First-principles data

With optB88-vdW, we obtain for the neutral Nb self-interstitial (Nb_i) in Nb2YBa3O9 (No. 164) (30 atoms/cell) a near-Fermi-level density of states (DOS, window half-width ≈ 0.4 eV) of 0.236 states/eV per atom.
Calculations on Hf5Zr3N4 (Cm) with r2SCAN yield a bulk modulus B0 of 176 GPa.
Calculations on a neutral Sr vacancy (V_Sr) (next to 4 Ga and 12 Zn) in Ga3Zn8Sr3 (No. 2) (28-atom supercell, referenced to the pure elements) with optB88-vdW (remark: doubtful: it includes the strain energy of another functional's geometry) yield an E_f of 2.1 eV.
With PET-OMat-S (machine-learned potential), we obtain for NiCuPd8Fe (No. 8) a bulk modulus B0 of 140 GPa.